First-principles data

crystal	space group	theory	result
cubic Ba₂MgTaO₆	No. 225	r2SCAN	bare Drude plasma energy 1.80 eV; lowest plasmon frequency 1.24 eV; transparency bandwidth above the plasmon resonance 3.94 eV; solar absorptance of an opaque sample 82 %; VLT (10 nm film) 97 %; mean imaginary dielectric constant ε₂ due to interband transitions at wavelengths of 800 to 2500 nm 1.9
rhombohedral BiPt₄Te₈	No. 166	r²SCAN+rVV10	theoretical band gap including spin-orbit coupling 0.00 eV
Ag5Au2Ga2	C2/m	r2SCAN	elastic constant C44 35.9 GPa; elastic constant C55 16.7 GPa; elastic constant C66 38.0 GPa; elastic constant C15 -15.6 GPa; elastic constant C25 1.0 GPa; elastic constant C35 -4.4 GPa
orthorhombic SrAgGa₃	No. 63	r2SCAN	ħω_p 5.17 eV; rms Fermi velocity ⟨v_F²⟩^(1/2) 8.38 ×10⁵ m/s; λ × ρ0 16.2 ×10⁻¹⁶ Ω m²; minimum plasma frequency 4.85 eV; plasma frequency along the direction where it is highest 5.59 eV; ρλ along the most favorable axis 14.2 ×10⁻¹⁶ Ω m²